## Ge5 K20 Na1 O4 (F-43m, #216)
r2SCAN, for the best-conducting or the mean polarisation results
remark: above a zero of ε1 at 2.15 eV that is too damped to count
first plasmon energy Ep (best-conducting or mean polarisation): 3.74 eV

## Al1 B6 Li1 Ti1 (P6mm, #183), spin-orbit: if heavy
linear response in r2SCAN results
electron-phonon interaction constant λ: 0.45